Simulation summary

PBEsol ΔSCF on r²SCAN+rVV10 geometries gives a Cl atom (bonded to Ir of the surface) of reacted WCl6 (split into Cl5W (on Ir and O) and Cl (on Ir)) on Ir(111) with a quarter monolayer of O adsorbed at fcc hollows in a (2×2) pattern (adsorbed at a surface density of 0.98 × 10¹⁴ per cm²) (remark: its lab check passed, but had no case like this; other products may be lower) a core-level Cl 2p3/2 binding energy (from the Fermi level, calibrated to one measured line) of 197.04 eV.